crystal  symmetry  system  method  remark  result
Pt2TiS3Se3  P3m1  -  rVV10  -  second-order elastic constant C33 35.48 GPa; second-order elastic constant C44 20.06 GPa; isotropic Poisson ratio (VRH) 0.244
Hg5CdTe6  P3m1  uniaxially strained by +0.8% along [0001]  r²SCAN  -  lattice parameter along the a axis 4.637 Å; unit cell dimension c 22.94 Å; theoretical density 7.312 g/cm3; ⟨d_NN⟩ 2.848 Å; d_min(Te–first shell) 2.843 Å; d_max from Te to its first coordination shell 2.858 Å
WIn6O12  R-3  under biaxial strain of +3% in the (0001) plane  PBEsol  without LO-TO splitting  highest Γ-point phonon frequency 796 1/cm
GaAgZr4  I422  -  HISS  -  bulk elastic modulus 114 GPa
Co4IrTa  F-43m  -  PBEsol  -  lowest optical phonon frequency at Γ (imaginary shown as negative) 104.0 1/cm
NaLiTeO4  I-4  +2.4% uniaxial strain along [110], other dimensions held  PET-OMAD-S (machine-learned potential)  -  lowest optical phonon frequency at Γ (imaginary shown as negative) 138.4 1/cm
La4CSeS2  P2/m  keeping the Y4CSeS2 lattice  LAK  -  N(E) within ~0.2 eV of E_F 0.282 states/eV per atom
AuMnSc2C  P4/mmm  under an applied pressure of 2 GPa  PBEsol  not the ground state  lowest optical phonon frequency at Γ (imaginary shown as negative) 97.57 1/cm
3R β-CuCNS  R3m  -  LDA  -  ΔE_f 0.09 eV atom⁻¹
SnSi5  I-4m2  +3.6% uniaxial strain along [110], other dimensions held  r²SCAN  -  E_strain 12.52 meV/atom; stress along the uniaxial loading direction (positive for tension) 4.942 GPa
NaMgLa2  Pmm2  -  LDA  -  volume per atom 29.3 Å3/atom
Cd3MgTe3S  Cm  -  HSEsol  -  calculated band gap 1.87 eV
SrRa3O4  Cmmm  -  TASK  doubtful  hole eff. mass (directional harmonic avg.) 0.898 m₀
AlIn3P3Sb  Pmm2  +3% biaxial strain in (100), no Poisson relaxation  PET-OMat-S+D3(BJ) (machine-learned potential)  without LO-TO splitting  highest Γ-point phonon frequency 357 1/cm
NiFe2Hf3  P4/mmm  uniaxially strained by +3% along [100]  PBEsol  -  lowest optical phonon frequency at Γ (imaginary shown as negative) 60.12 1/cm
ZrHfCa2P4  P2/m  keeping the Sr2HfZrP4 lattice  PBEsol+U  -  N(E) within ~0.2 eV of E_F 0.148 states/eV per atom